Computed values

[r²SCAN] Fe-Co-Pt compound FeCo5Pt12 in Cmmm, orthorhombic: unscreened plasma frequency = 5.91 eV, r.m.s. Fermi speed = 5.98 ×10⁵ m/s, resistivity–mean free path product (ρλ) = 10.4 ×10⁻¹⁶ Ω m², minimum plasma frequency = 5.00 eV, ω_p,max = 6.41 eV, resistivity–mean free path product along the best axis = 8.32 ×10⁻¹⁶ Ω m²
[r²SCAN] zirconium tin selenide Zr5Sn3Se in P63/mcm, hexagonal: unscreened plasma frequency = 2.34 eV, r.m.s. Fermi speed = 3.46 ×10⁵ m/s, resistivity–mean free path product (ρλ) = 34.5 ×10⁻¹⁶ Ω m², minimum plasma frequency = 1.99 eV, ω_p,max = 2.93 eV, resistivity–mean free path product along the best axis = 22.7 ×10⁻¹⁶ Ω m²
[r²SCAN] La-Ga compound LaGa2 in P6/mmm, hexagonal: unscreened plasma frequency = 3.89 eV, r.m.s. Fermi speed = 5.52 ×10⁵ m/s, resistivity–mean free path product (ρλ) = 18.6 ×10⁻¹⁶ Ω m², minimum plasma frequency = 3.30 eV, ω_p,max = 4.15 eV, resistivity–mean free path product along the best axis = 16.6 ×10⁻¹⁶ Ω m²
[r²SCAN] Sc8SiAs3Te4 in R-3m: unscreened plasma frequency = 3.48 eV, r.m.s. Fermi speed = 5.14 ×10⁵ m/s, resistivity–mean free path product (ρλ) = 21.5 ×10⁻¹⁶ Ω m², minimum plasma frequency = 2.56 eV, ω_p,max = 3.86 eV, resistivity–mean free path product along the best axis = 17.6 ×10⁻¹⁶ Ω m²
[r²SCAN] Sc6As3P2Se in C2/m, monoclinic: unscreened plasma frequency = 3.34 eV, r.m.s. Fermi speed = 6.92 ×10⁵ m/s, resistivity–mean free path product (ρλ) = 31.3 ×10⁻¹⁶ Ω m², minimum plasma frequency = 2.96 eV, ω_p,max = 3.60 eV, resistivity–mean free path product along the best axis = 27.6 ×10⁻¹⁶ Ω m²
[r²SCAN] manganese nickel silicide Mn6Ni16Si7 in Fm-3m, cubic: unscreened plasma frequency = 1.87 eV, r.m.s. Fermi speed = 1.66 ×10⁵ m/s, resistivity–mean free path product (ρλ) = 25.8 ×10⁻¹⁶ Ω m²
[r²SCAN+rVV10] Ba3SrPt in C2/m: unscreened plasma frequency = 1.81 eV, r.m.s. Fermi speed = 3.20 ×10⁵ m/s, resistivity–mean free path product (ρλ) = 50.9 ×10⁻¹⁶ Ω m², minimum plasma frequency = 1.54 eV, ω_p,max = 2.09 eV, resistivity–mean free path product along the best axis = 38.4 ×10⁻¹⁶ Ω m²
[r²SCAN+rVV10] indium antimony telluride (In3SbTe2) in Immm, orthorhombic: unscreened plasma frequency = 5.82 eV, r.m.s. Fermi speed = 11.7 ×10⁵ m/s, resistivity–mean free path product (ρλ) = 17.3 ×10⁻¹⁶ Ω m², minimum plasma frequency = 5.45 eV, ω_p,max = 6.29 eV, resistivity–mean free path product along the best axis = 14.8 ×10⁻¹⁶ Ω m²
[r²SCAN] rhodium platinum boride Rh4PtB2 in Ima2, orthorhombic: unscreened plasma frequency = 3.49 eV, r.m.s. Fermi speed = 2.38 ×10⁵ m/s, resistivity–mean free path product (ρλ) = 10.9 ×10⁻¹⁶ Ω m², minimum plasma frequency = 2.91 eV, ω_p,max = 4.09 eV, resistivity–mean free path product along the best axis = 8.66 ×10⁻¹⁶ Ω m²
[r²SCAN] titanium copper silicide Ti4CuSi4 in C2/m, monoclinic: unscreened plasma frequency = 2.89 eV, r.m.s. Fermi speed = 3.23 ×10⁵ m/s, resistivity–mean free path product (ρλ) = 20.3 ×10⁻¹⁶ Ω m², minimum plasma frequency = 2.65 eV, ω_p,max = 3.09 eV, resistivity–mean free path product along the best axis = 17.8 ×10⁻¹⁶ Ω m²
[r²SCAN] Zr-Nb-Mo compound ZrNbMo2 in P4/mmm, tetragonal: unscreened plasma frequency = 7.37 eV, r.m.s. Fermi speed = 5.84 ×10⁵ m/s, resistivity–mean free path product (ρλ) = 5.91 ×10⁻¹⁶ Ω m², minimum plasma frequency = 7.29 eV, ω_p,max = 7.42 eV, resistivity–mean free path product along the best axis = 5.87 ×10⁻¹⁶ Ω m²
[r²SCAN] Hf-Ni-Zn-Al compound HfNi2ZnAl4 in I4/mmm, tetragonal: unscreened plasma frequency = 4.63 eV, r.m.s. Fermi speed = 5.59 ×10⁵ m/s, resistivity–mean free path product (ρλ) = 13.2 ×10⁻¹⁶ Ω m², minimum plasma frequency = 3.69 eV, ω_p,max = 5.04 eV, resistivity–mean free path product along the best axis = 10.9 ×10⁻¹⁶ Ω m²
[r²SCAN+U+rVV10] silver manganese bromide Ag6MnBr12 in R-3, rhombohedral: unscreened plasma frequency = 1.21 eV, r.m.s. Fermi speed = 1.56 ×10⁵ m/s, resistivity–mean free path product (ρλ) = 56.2 ×10⁻¹⁶ Ω m², minimum plasma frequency = 0.73 eV, ω_p,max = 1.39 eV, resistivity–mean free path product along the best axis = 44.2 ×10⁻¹⁶ Ω m²
[r²SCAN+rVV10] scandium hafnium antimonide Sc3HfSb4 in Cmmm, orthorhombic: unscreened plasma frequency = 3.77 eV, r.m.s. Fermi speed = 6.90 ×10⁵ m/s, resistivity–mean free path product (ρλ) = 24.0 ×10⁻¹⁶ Ω m², minimum plasma frequency = 3.72 eV, ω_p,max = 3.84 eV, resistivity–mean free path product along the best axis = 23.4 ×10⁻¹⁶ Ω m²
[r²SCAN] Ac-Ni-Ga compound AcNiGa2 in Cmmm, orthorhombic: unscreened plasma frequency = 3.60 eV, r.m.s. Fermi speed = 3.83 ×10⁵ m/s, resistivity–mean free path product (ρλ) = 15.8 ×10⁻¹⁶ Ω m², minimum plasma frequency = 1.95 eV, ω_p,max = 4.19 eV, resistivity–mean free path product along the best axis = 11.9 ×10⁻¹⁶ Ω m²
[r²SCAN] lanthanum iridium oxide LaIrO5 in P-1, triclinic: unscreened plasma frequency = 0.40 eV, r.m.s. Fermi speed = 0.88 ×10⁵ m/s, resistivity–mean free path product (ρλ) = 313 ×10⁻¹⁶ Ω m², minimum plasma frequency = 0.31 eV, ω_p,max = 0.47 eV, resistivity–mean free path product along the best axis = 268 ×10⁻¹⁶ Ω m²
[r²SCAN] Ca2CoRh2Ir2B4 in Fmmm, orthorhombic: unscreened plasma frequency = 3.11 eV, r.m.s. Fermi speed = 3.66 ×10⁵ m/s, resistivity–mean free path product (ρλ) = 21.5 ×10⁻¹⁶ Ω m², minimum plasma frequency = 2.25 eV, ω_p,max = 3.80 eV, resistivity–mean free path product along the best axis = 16.1 ×10⁻¹⁶ Ω m²
[r²SCAN] Y-Rh-Zn-Ga compound Y2Rh5ZnGa2 in P4/mbm, tetragonal: unscreened plasma frequency = 3.83 eV, r.m.s. Fermi speed = 4.54 ×10⁵ m/s, resistivity–mean free path product (ρλ) = 15.9 ×10⁻¹⁶ Ω m², minimum plasma frequency = 3.16 eV, ω_p,max = 4.90 eV, resistivity–mean free path product along the best axis = 9.53 ×10⁻¹⁶ Ω m²
[r²SCAN] RhPtGa3 in Immm: unscreened plasma frequency = 5.25 eV, r.m.s. Fermi speed = 7.35 ×10⁵ m/s, resistivity–mean free path product (ρλ) = 13.8 ×10⁻¹⁶ Ω m², minimum plasma frequency = 3.92 eV, ω_p,max = 6.58 eV, resistivity–mean free path product along the best axis = 9.53 ×10⁻¹⁶ Ω m²
[r²SCAN+rVV10] mercury bismuth antimonide HgBiSb in C2/m, monoclinic: unscreened plasma frequency = 4.72 eV, r.m.s. Fermi speed = 9.96 ×10⁵ m/s, resistivity–mean free path product (ρλ) = 24.6 ×10⁻¹⁶ Ω m², minimum plasma frequency = 3.07 eV, ω_p,max = 6.77 eV, resistivity–mean free path product along the best axis = 13.9 ×10⁻¹⁶ Ω m²
[r²SCAN+U] Ac2ZnFeO6 in C2/m: unscreened plasma frequency = 2.12 eV, r.m.s. Fermi speed = 4.25 ×10⁵ m/s, resistivity–mean free path product (ρλ) = 49.7 ×10⁻¹⁶ Ω m², minimum plasma frequency = 2.05 eV, ω_p,max = 2.22 eV, resistivity–mean free path product along the best axis = 46.6 ×10⁻¹⁶ Ω m²
[r²SCAN] SrMg2Au4Zn in R-3m: unscreened plasma frequency = 4.86 eV, r.m.s. Fermi speed = 7.97 ×10⁵ m/s, resistivity–mean free path product (ρλ) = 17.9 ×10⁻¹⁶ Ω m², minimum plasma frequency = 3.35 eV, ω_p,max = 5.46 eV, resistivity–mean free path product along the best axis = 14.7 ×10⁻¹⁶ Ω m²
[r²SCAN] hafnium nickel germanide Hf3Ni4Ge4 in Immm, orthorhombic: unscreened plasma frequency = 2.18 eV, r.m.s. Fermi speed = 2.81 ×10⁵ m/s, resistivity–mean free path product (ρλ) = 38.0 ×10⁻¹⁶ Ω m², minimum plasma frequency = 1.32 eV, ω_p,max = 2.78 eV, resistivity–mean free path product along the best axis = 27.6 ×10⁻¹⁶ Ω m²
[r²SCAN] Hf3ZnIn2 in P4/mmm: unscreened plasma frequency = 3.92 eV, r.m.s. Fermi speed = 4.79 ×10⁵ m/s, resistivity–mean free path product (ρλ) = 16.6 ×10⁻¹⁶ Ω m², minimum plasma frequency = 1.98 eV, ω_p,max = 4.59 eV, resistivity–mean free path product along the best axis = 12.2 ×10⁻¹⁶ Ω m²